{"compound": "wurtzite AlN", "space_group": "P63mc", "system": "Mn on Al's site, charge 0, spin 2, about C3v symmetry, nucleus: Al with 4 N at 1.86 to 1.90 Å, 3.13 Å from the atom with the most spin, mean of 6 alike", "method": "DD-PBE0 on HSE06 geometries", "remark": "the isotropic part lacks core polarization", "isotropic ²⁷Al hyperfine coupling a [MHz]": 4.49, "axial ²⁷Al hyperfine coupling b (A∥ = a + 2b) [MHz]": 0.68}
{"compound": "antipolar o-ZrO₂ (Pbca) with 6.25% In cation substitution compensated by 1.56% vacancies on the O sublattice", "system": "clamped to the polar phase's (111) plane at 0% biaxial strain, in its own lowest orientation, one quasi-random Zr30In2O63 cell", "method": "HSE06 on r2SCAN+rVV10 geometries", "remark": "not checked against measurements", "highest filled level relative to the polar Pca21 film's (aligned at the anions) [eV]": -0.10, "lowest empty level relative to the polar Pca21 film's (aligned at the anions) [eV]": -0.10}
{"compound": "amorphous mixed oxide of indium, gallium and zinc in the atomic proportions 1:4:1", "system": "O atom (bonded to 1 In and 2 Ga; 3.01 Å from the defect) at an O vacancy holding one H (charge +1; as H on metal; the missing O was bonded to 2 Ga; nearest metals Ga at 1.8 Å, Ga at 2.4 Å, Zn at 2.7 Å, Ga at 2.9 Å and Zn at 3.0 Å)", "method": "LAK on r2SCAN geometries", "remark": "such values missed their lab check; a learned potential made the glass", "quadrupole coupling C_Q of ¹⁷O [MHz]": 5.03}
{"compound": "gas-phase reaction Mo(CO)5(NCMe) → Mo(CO)5 + MeCN", "system": "NCMe: acetonitrile", "method": "a collision-limit estimate on ωB97M(2)//PBE0-D3(BJ)", "remark": "not checked against measurements", "log10 of an upper bound on the high-pressure rate constant in s⁻¹ (200 °C)": 3.3, "log10 of an upper bound on the high-pressure rate constant in s⁻¹ (300 °C)": 5.8, "log10 of an upper bound on the high-pressure rate constant in s⁻¹ (400 °C)": 7.6}
{"compound": "magnesium oxide MgO", "system": "Li substituting for Mg adjacent to a vacant Mg site (Li_{Mg}–Va_{Mg}), charge -1, spin 1, about C2v symmetry, nucleus: O with 6 Mg at 2.09 to 2.15 Å, 2.89 Å from the atom with the most spin, mean of 2 alike", "method": "DFT-HSE06", "net p spin on the atom (in its PAW sphere) [electrons]": 0.034}
{"compound": "gallium nitride GaN", "system": "P substituting for N adjacent to the F interstitial (P_{N}–Fᵢ), net spin 1 μB at charge 0 and 0 μB at charge -1", "method": "DD-r2SCAN", "remark": "one charge is never the lowest (negative U)", "mass-weighted displacement ΔQ between the charge states (0/-1) [amu^½ Å]": 2.13, "largest displacement of an atom between the charge states (0/-1) [Å]": 0.21}
{"compound": "elementary step H₂O* → OH* + H* on the Si termination of Mo₃Si(110) at 17.7 nm⁻² O precoverage", "system": "1.35 nm² cell", "method": "r2SCAN+rVV10//rev-vdW-DF2", "remark": "the same calculation in rev-vdW-DF2 missed its lab check on clean surfaces' barriers; the layer has a lower arrangement that the search missed; the barrier may be far too high, as the path may not begin at the reactant's lowest pose; the surface itself rearranges; counts from the reactant's rearranged layer; the top may be too high, as its layer is in a higher form than the reactant's; may include a further rebuilding of the surface; only an estimate, as no saddle converged", "energy of the transition state relative to the gas-phase reactant [eV]": 0.95, "energy of the transition state less that on the clean surface, both relative to the gas [eV]": 0.63}
{"compound": "h-BN", "space_group": "P63/mmc", "system": "Mg on B's site next to N on B's site, at the measured lattice, charge +1, atom: N with 2 B at 1.37 to 1.39 Å and 1 Mg at 1.88 Å, 1.6 Å from the defect", "method": "DFT-r2SCAN", "Bader charge of N (ground state) [e]": -2.20, "change in the Bader charge of N (from the perfect crystal) [e]": 0.02}
{"compound": "Si₀.₅Ge₀.₅(001)-(2×1) at the Si in-plane lattice parameter (ε = −2.0%), otherwise clean", "system": "reaction SH* → S* + H* (decomposition of an adsorbed fragment; the group's H moves to a surface Si atom that is two bonds from its site) at the two atoms of one dimer (Si-SH and Si-H), 2.36 nm² cell", "method": "r2SCAN+rVV10", "remark": "not checked against measurements; one random arrangement of the alloy; the reference surface relaxed to a lower form", "reaction energy [eV]": 0.17, "reaction energy (to the product, at the best site found) [eV]": -0.38}
{"compound": "hydroxylated α-Al₂O₃(0001) surface with 15.3 bridging OH groups per nm²", "system": "F atom (in a molecule with no bond to the surface; bonded to Cl) of intact adsorbed ClF3, coverage 0.73 per nm²", "method": "r2SCAN ΔSCF on r2SCAN+rVV10 geometries", "remark": "not checked against measurements", "initial-state part of the F 1s shift (relative to F bonded to Cl in gaseous ClF3, 1.61 Å from its heavy neighbour) [eV]": -2.59}
{"compound": "ZrSiO₄", "space_group": "I4₁/amd, no. 141", "system": "P substituting for Si adjacent to a vacant O site (P_{Si}–Va_{O}), charge 0, spin 1/2, about Cs symmetry, nucleus: O with 1 Si at 1.63 Å and 2 Zr at 2.16 to 2.19 Å, 2.16 Å from the atom with the most spin", "method": "DD-PBE0 on HSE06 geometries", "isotropic ¹⁷O hyperfine coupling a [MHz]": 7.67, "axial ¹⁷O hyperfine coupling b (A∥ = a + 2b) [MHz]": -1.58, "quadrupole coupling eQVzz/h of ¹⁷O [MHz]": -2.98, "net spin on the atom (in its Voronoi cell) [electrons]": 0.061}
{"compound": "H₂O₂-induced Ge–Ge bond oxidation in a Ge(OH)F₂-GeH₃ cluster modeling elemental Ge under aqueous conditions", "system": "3 further explicit waters, etchant at 1 mol/L, multistep oxidation", "method": "PBE0-D3(BJ)/SMD//B3LYP-D4", "remark": "this method missed its lab check", "Gibbs energy of the reactant complex relative to the separated reactants (25 °C) [kJ/mol]": 23.6, "Gibbs energy of the first transition state relative to the separated reactants (Ge-O forms, Ge-Ge breaks and 2 H transfers, 25 °C) [kJ/mol]": 68.0, "Gibbs energy of the first intermediate relative to the separated reactants (with the bond broken and nothing in its place, 25 °C) [kJ/mol]": 42.6, "Gibbs energy of the second intermediate relative to the separated reactants (with the bond broken and nothing in its place, 25 °C) [kJ/mol]": 37.9, "Gibbs energy of the third transition state relative to the separated reactants (Ge-O forms, O-O breaks and 3 H transfers, 25 °C) [kJ/mol]": 107.1, "Gibbs energy of the product complex relative to the separated reactants (25 °C) [kJ/mol]": -332.0}
{"compound": "mono-F-terminated Si(100)-(2×1) (one F bonded to each dimer atom)", "system": "etch step F(g) → F (on its neighbour Si), with the surface's Si-Si parted (the first reaction of F• near the C-Si back bond of (*Si)2CF2; once the site has reacted with 1 F2; C in place of the reacting Si atom), 1.18 nm² cell", "method": "r2SCAN+rVV10", "remark": "this method missed its lab check on barriers; a barrierless path may exist; a lower path may exist; another bond may react more easily; its electronic state is in doubt; semilocal DFT tends to lower or remove radicals' barriers; the etchant has already bound at the start; the path was followed in a higher electronic state; the saddle covers only part of the step; the saddle may be that of another motion", "reverse barrier [eV]": 0.61}
{"compound": "cubic In₂O₃", "system": "N substituting for O adjacent to a vacant In site (N_{O}–Va_{In}), charge 0, spin 1, on the In site with 6 O at a mean 2.19 Å, about C1 symmetry, nucleus: N with 1 O at 1.24 Å and 2 In at 2.50 to 2.54 Å, part of the defect and with the most spin", "method": "DD-PBE0 on HSE06 geometries", "isotropic ¹⁴N hyperfine coupling a [MHz]": 21.2, "axial ¹⁴N hyperfine coupling b (A∥ = a + 2b) [MHz]": -16.5, "quadrupole coupling eQVzz/h of ¹⁴N [MHz]": 1.72, "net spin on the atom (in its Voronoi cell) [electrons]": 1.202}
{"compound": "InSb (F-43m) with Be on 6.25% of the In sites (9.0×10²⁰ cm⁻³)", "system": "periodic array of neutral dopants, at the undoped r2SCAN+rVV10 lattice, no spin-orbit coupling", "method": "HSE06 on r2SCAN geometries", "remark": "not checked against measurements", "Fermi level below the valence band edge [eV]": 0.307, "Fermi level below the conduction band edge [eV]": 0.648}
{"compound": "CH on the Ni-terminated (100) surface of δ-Ni₂Si (axes b < a < c) bearing 15.3 Si atoms per nm²", "system": "1.05 nm² cell", "method": "rev-vdW-DF2", "shortest bond from adsorbate C to surface Si [Å]": 1.91, "C-H bond length within the adsorbate [Å]": 1.10}